Calculated properties

compound & symmetry & theory & result \\
\hline
Ruddlesden-Popper Ba2PbO4 & I4/mmm & r²SCAN & mean Bader charge (Ba) 1.56 e; mean Bader charge (Pb) 2.09 e; mean Bader charge (O) -1.30 e \\
CuMgNiZr & F-43m & r²SCAN & mean Bader charge (Mg) 1.56 e; mean Bader charge (Zr) 1.39 e; mean Bader charge (Ni) -1.60 e; mean Bader charge (Cu) -1.35 e \\
AgTe2S4 & C2/m & r2SCAN+rVV10 & mean Bader charge (Ag) 0.42 e; mean Bader charge (Te) 1.11 e; mean Bader charge (S) -0.66 e \\
ScIn7 & Fm-3m & r²SCAN & mean Bader charge (Sc) 1.40 e; mean Bader charge (In) -0.20 e \\
F6GdNaTl2 & I4/m & r²SCAN & mean Bader charge (Na) 0.90 e; mean Bader charge (Tl) 0.87 e; mean Bader charge (Gd) 2.29 e; mean Bader charge (F) -0.82 e \\
Ag5InMg6 & Immm & r²SCAN & mean Bader charge (Mg) 1.55 e; mean Bader charge (Ag) -1.59 e; mean Bader charge (In) -1.36 e \\
Ba3SrPa2O9 & C2 & r²SCAN & mean Bader charge (Ba) 1.58 e; mean Bader charge (Sr) 1.59 e; mean Bader charge (Pa) 2.88 e; mean Bader charge (O) -1.34 e \\
IrLaPt & P-6m2 & r²SCAN & mean Bader charge (La) 1.72 e; mean Bader charge (Ir) -0.82 e; mean Bader charge (Pt) -0.91 e \\
Ca2Ga6Rh & C2/m & r²SCAN & mean Bader charge (Ca) 1.35 e; mean Bader charge (Rh) -1.04 e; mean Bader charge (Ga) -0.28 e \\
Ba6PPt2 & C2/m & r2SCAN+rVV10 & mean Bader charge (Ba) 0.90 e; mean Bader charge (Pt) -1.76 e; mean Bader charge (P) -1.88 e \\
RhSi2Y2 & P4/mbm & r²SCAN & mean Bader charge (Y) 1.55 e; mean Bader charge (Rh) -1.21 e; mean Bader charge (Si) -0.95 e \\
BaIn2Sr4 & R-3m & r²SCAN & mean Bader charge (Ba) 0.90 e; mean Bader charge (Sr) 1.17 e; mean Bader charge (In) -2.80 e \\
Ir4Mn3Ni & Pmmm & r²SCAN & mean Bader charge (Mn) 0.89 e; mean Bader charge (Ni) 0.19 e; mean Bader charge (Ir) -0.71 e \\
Ga2MgPt4Sc & P4/mmm & r²SCAN & mean Bader charge (Sc) 1.66 e; mean Bader charge (Mg) 1.64 e; mean Bader charge (Pt) -1.14 e; mean Bader charge (Ga) 0.63 e \\
K2BaMgSb2 & Pmc21 & r2SCAN+rVV10 & mean Bader charge (K) 0.73 e; mean Bader charge (Ba) 1.25 e; mean Bader charge (Mg) 1.46 e; mean Bader charge (Sb) -2.08 e \\
BaCaCoLa2 & P4/mmm & r²SCAN & mean Bader charge (Ba) 0.52 e; mean Bader charge (Ca) 1.14 e; mean Bader charge (La) 0.29 e; mean Bader charge (Co) -2.10 e \\